DFT results

Calculations on a W atom (bonded to 2 O at 1.96 to 2.19 Å and 8 W at 2.71 to 3.31 Å; bonded to the added O; in the electrode's outer plane) at interstitial O (1.3 Å outside the electrode's outer plane) in a stack of monoclinic HfO2(010) film with W(110) top and bottom electrodes and 5.6 × 10¹⁴ cm⁻² of extra oxygen with PBEsol ΔSCF on r2SCAN geometries (remark: atoms' shifts narrowly missed their lab check; one small model of the interface) yield a defect-induced shift in the W 4f binding energy of the same atom of 0.35 eV, an initial-state contribution to the W 4f core-level shift relative to the same atom without the defect of 0.35 eV and a final-state term of ΔEB(W 4f) relative to the same atom in the defect-free model of 0.00 eV.